Computed values

tetragonal ErPd₂Si₂ (I4/mmm) by r2SCAN => energy of formation -1.0 eV per atom
hexagonal BaNaSb (P6̄2m), hydrogen interstitial defect by r²SCAN, against HSE06's band edges => defect's donor level, below the conduction-band bottom 0.81 eV, interstitial hydrogen's acceptor level above the valence-band top 0.56 eV, defect's deepest level, from the nearer band edge 0.56 eV